Computed values

* In$_{2}$GeS (I$\bar{4}$2d, no. 122): the Wannier-Mott model (on r2SCAN's masses and permittivity) (remark: by the Wannier-Mott model) S$_{1}$ exciton binding energy on the G₀W₀ band structure 0.003 eV